Calculated properties

When In on Hf's site next to Ta on Hf's site in monoclinic HfO2 [P21/c] (charge 0) is calculated with r2SCAN, the net Bader charge of one oxygen atom located 1.2 Å from the centre of the defect is -1.25 e, the net Bader charge of one oxygen atom located 1.3 Å from the centre of the defect is -1.24 e, the net Bader charge of one oxygen atom located 2.4 Å from the centre of the defect is -1.25 e, the Bader charge on a single O atom at 2.6 Å from the defect centre, the lower of 2 distinct values there is -1.34 e, the Bader charge on a single O atom at 2.6 Å from the defect centre, the higher of 2 distinct values there is -1.28 e and the net Bader charge of one oxygen atom located 2.7 Å from the centre of the defect is -1.33 e.